Calculated properties

We ran DFT-HSE06 on K substituting for Sr in Sr2PdGa10 (I4/mmm) (1 in 4) and found that its average DOS within approximately ±0.4 eV of the Fermi level is 0.246 states/eV per atom.

We ran rVV10 on 2H-niobium disulphide and found that its average DOS within approximately ±0.4 eV of the Fermi level is 0.729 states/eV per atom.

When YNiCu (Pmma) is calculated with DFT-r2SCAN, the average DOS within approximately ±0.4 eV of the Fermi level is 0.674 states/eV per atom.

When Pd on the Cr site (Pd_{Cr}) in C15 NbCr2 (1 out of 16) is calculated with DFT-r2SCAN, the average DOS within approximately ±0.4 eV of the Fermi level is 1.038 states/eV per atom.

When a neutral missing Co atom (v_{Co}) in Co1 Mn3 (I4/mmm, tetragonal) (calculated in a cell of 32 atoms) is calculated with DFT-PBEsol (remark: doubtful), the average DOS within approximately ±0.4 eV of the Fermi level is 1.160 states/eV per atom, the spin polarisation in the vicinity of the Fermi level is 11.48 %, the total spin moment ms of the cell is 5.266 μ_B and the maximum site-projected spin moment is 1.768 μ_B.

When Fe2 Hf1 Si2 (Pbcm, orthorhombic) is calculated with PBEsol+SOC, the average DOS within approximately ±0.4 eV of the Fermi level is 0.650 states/eV per atom, the maximum site-projected spin moment is 1.003 μ_B and the max. abs. orbital moment on a single atom is 0.043 μ_B.

When As substituting for Mn in MnAl6 (Cmcm) (1 in 4) is calculated with optB88-vdW, the average DOS within approximately ±0.4 eV of the Fermi level is 0.407 states/eV per atom.

We ran DFT-r2SCAN on Zr substituting for Hf in Hf2NiAl3 (R-3m) (1 in 8) and found that its average DOS within approximately ±0.4 eV of the Fermi level is 0.737 states/eV per atom.

When Ga3 U1 (Pm-3m, cubic) is calculated with DFT-r2SCAN, the average DOS within approximately ±0.4 eV of the Fermi level is 0.467 states/eV per atom and the maximum site-projected spin moment is 2.333 μ_B. Experiment gives it an ordered moment of 0.9 μB (for U, magnetically ordered state).

We ran r2SCAN+rVV10 on neutral antisite Cu on the Mn sublattice (Cu_{Mn}) in Cu1 Mn2 Rh9 (P4/mmm, tetragonal) (calculated in a cell of 48 atoms) and found that its average DOS within approximately ±0.4 eV of the Fermi level is 1.262 states/eV per atom, its spin polarisation in the vicinity of the Fermi level is 31.10 %, its total spin moment ms of the cell is 22.18 μ_B and its maximum site-projected spin moment is 3.827 μ_B.

When Cu2 Pt1 (I41/amd, tetragonal) is calculated with HSE12s, the average DOS within approximately ±0.4 eV of the Fermi level is 0.270 states/eV per atom.

We ran OFR2 on TiTaNb6 (Amm2) and found that its average DOS within approximately ±0.4 eV of the Fermi level is 1.443 states/eV per atom.